Simulation summary

DFT-r2SCAN run on CrNbB4 (P6/mmm, hexagonal) finished: ρλ along the worst axis = 19.8 ×10⁻¹⁶ Ω m²
DFT-r2SCAN run on Ti2HfScAs2 (I4mm, tetragonal) finished: Ti-projected spin moment magnitude from a calculation with spin-orbit coupling = 0.53 Bohr magnetons